| compound | symmetry | functional | result | lab value |
|---|---|---|---|---|
| KCs$_{2}$P | Pmmn, #59 | r2SCAN+rVV10 | magnetization M 0.00 μB per atom | - |
| B2O3 | Cmcm | r2SCAN | formation energy from the elements -2.51 eV atom⁻¹ | B2O3 (phase not stated): formation enthalpy = -1271.9 kJ/mol (single crystal, 298.15 K, fluorine combustion calorimetry) |
| Ru$_{6}$SrAs$_{4}$ | P$\bar{6}$m2, #187 | PBE | cell volume per atom 15.9 A^3/atom | - |
| V7O15 | P1 | HSE06 | calculated band gap 2.03 eV | - |
| Yb$_{2}$SrI$_{6}$ | P$\bar{6}$2m, #189 | r2SCAN+rVV10 | formation energy from the elements -1.68 eV atom⁻¹ | - |
| OsSbO$_{4}$ | C2/c, #15 | r2SCAN | magnetization M 0.00 μB per atom | - |
| BaSc2Se4 | Cmcm | r2SCAN+rVV10 | magnetization M 0.00 μB per atom | - |
| Na2AuAs | Cmcm | r2SCAN | cell volume per atom 22.4 A^3/atom | - |
| B32 TlNa | - | r2SCAN | volumetric mass density 7.19 g/cm3; energy above the lowest-energy combination of other phases -15 meV per atom; cohesion energy 1.75 eV atom⁻¹; DOS at the Fermi level 0.26 per eV per atom | - |
| ZrCl2 | Pmmn | r2SCAN+D4 | volumetric mass density 3.89 g/cm3; energy above the lowest-energy combination of other phases 98 meV per atom | - |
| NaHg2InTe4 | I-42m | r2SCAN+rVV10 | cell volume per atom 36.1 A^3/atom | - |
| HgBaO$_{2}$ | R$\bar{3}$m, #166 | HSE06 | calculated band gap 4.03 eV | - |